We ran vdW-DF3-opt2 on Pt<sub>3</sub>TeSe<sub>3</sub> [R3m, rhombohedral] and found that its D<sub>calc</sub> is 10.79 g/cm3, its energy above the convex hull of competing phases is 16 meV/atom and its N(E<sub>F</sub>) is 0.34 per eV per atom.
We ran r2SCAN+rVV10 on Ga<sub>19</sub>P<sub>7</sub>Se<sub>13</sub> [Cm, monoclinic] and found that its net magnetization is 0.0 μB per atom.
We ran r2SCAN+rVV10 on Nb<sub>6</sub>SnAs [Pm-3, cubic] and found that its E<sub>form</sub> is -0.3 eV atom⁻¹.
We ran r2SCAN on Ti<sub>5</sub>Ta<sub>3</sub>N<sub>9</sub> [P1, triclinic] and found that its mean atomic volume is 10 A^3/atom.
We ran r2SCAN+rVV10 on Ba<sub>4</sub>PdAs<sub>2</sub> [Cc, monoclinic] and found that its mean atomic volume is 34 A^3/atom.
We ran PBEsol on V3C2H [R-3m] and found that its mean atomic volume is 8 A^3/atom.
We ran PBEsol, with the gap widened to HSE06's on BaSe<sub>2</sub> [C2/c, monoclinic] and found that its ε<sub>∞</sub> (scissor-corrected to the HSE06 gap) is 6.4 and its total (electronic + ionic) dielectric constant with the gap shifted to that of HSE06 is 11.4.
When Na<sub>6</sub>Cu<sub>3</sub>Ti<sub>2</sub>SnO<sub>12</sub> [C2/m, monoclinic] is calculated with r2SCAN+U, the bulk modulus B is 110 GPa.
When MgBe5N4 [P63mc] is calculated with HSE06, the E<sub>form</sub> is -1.1 eV atom⁻¹.
We ran Boltzmann equation in PET-MAD, on a structure that the potential relaxed and DFT didn't on CdPbP<sub>8</sub> [P4/nmm, tetragonal] (temperature: 300) and found that its average κ<sub>L</sub> at 300 K (MLIP, BTE) is 2.06 W/m-K, its κ<sub>L</sub> along the highest-κ<sub>L</sub> direction (BTE, MLIP, 300 K) is 2.69 W/m-K, its min. principal κ<sub>L</sub> (300 K, BTE, MLIP) is 0.79 W/m-K, its κ<sub>L</sub>,max/κ<sub>L</sub>,min at 300 K (MLIP, BTE) is 3.39, its isotopically pure mean κ<sub>L</sub> at 300 K (MLIP, BTE) is 2.06 W/m-K and its mean ratio of phonon linewidth to phonon frequency at 300 K from the Boltzmann equation with MLIP force constants is 2.04 %.
We ran r2SCAN on Zr2CI2 [P-3m1] and found that its D<sub>calc</sub> is 6.26 g/cm3, its energy above the convex hull of competing phases is 24 meV/atom, its atomization energy per atom is 5.33 eV atom⁻¹ and its N(E<sub>F</sub>) is 0.14 per eV per atom.
When Li<sub>4</sub>CuZnSi<sub>2</sub> [I-42d, tetragonal] is calculated with r2SCAN, the plasma energy (minimum over polarisation directions) is 5.31 eV, the plasma frequency anisotropy ω<sub>p</sub>,mid/ω<sub>p</sub>,max along the principal axes is 0.96, the solar absorptivity of a planar surface is 43 %, the visible light transmission (VLT) at 10 nm film thickness is 74 %, the plasmonic figure of merit −ε′/ε″ at 633 nm is 0.00 and the reflectivity R(λ = 633 nm) is 12 %.
We ran r2SCAN+U on RhVO<sub>4</sub> [P2<sub>1</sub>2<sub>1</sub>2, orthorhombic] and found that its E<sub>form</sub> is -1.7 eV atom⁻¹.
We ran r2SCAN+rVV10 on HfSnGeS<sub>4</sub> [Pnma, orthorhombic] and found that its E<sub>form</sub> is -1.0 eV atom⁻¹.
We ran r2SCAN+rVV10 on Ba(IO<sub>3</sub>)<sub>2</sub> [Cc, monoclinic] and found that its modulus of rigidity is 19 GPa and its tensile modulus is 48 GPa.
We ran r2SCAN on Hf<sub>3</sub>Au<sub>4</sub>Sn<sub>4</sub> [I-42m, tetragonal] and found that its computed minimum direct band gap is 1.13 eV and its computed band gap in the presence of spin-orbit coupling is 0.50 eV.